AuCuY$_{2}$ (Fm$\bar{3}$m) | DFT-PBEsol | density of states within about 0.2 eV of the Fermi energy 0.563 states/eV per atom | ⟨v$_{F}$⟩ 4.340 10⁵ m/s | Voigt–Reuss–Hill shear modulus 35.56 GPa | Hill-averaged Young's modulus 94.08 GPa | C$_{11}$ 129.9 GPa | C$_{12}$ 67.69 GPa